{"compound": "trigonal Mo5Nb4", "space_group": "P-3m1", "system": "tantalum-for-niobium substitution (next to 8 Mo and 6 Nb), 1 out of 16", "method": "r2SCAN", "near-Fermi-level density of states (DOS, window half-width ≈ 0.4 eV) [states/eV per atom]": 0.546}
{"compound": "Ti2PBi", "space_group": "P63/mmc", "system": "neutral P-on-Bi antisite, 32-atom cell", "method": "LDA", "near-Fermi-level density of states (DOS, window half-width ≈ 0.4 eV) [states/eV per atom]": 0.591}
{"compound": "monoclinic Pb6S5", "space_group": "C2/m", "method": "PET-MAD-S 1.6 (machine-learned potential)", "cell volume per atom [Å^3/atom]": 27.4}
{"compound": "tetragonal Al2AuBaGe (100) surface", "space_group": "I4mm", "system": "t_film = 6.6 Å", "method": "PBEsol", "work function [eV]": 3.57}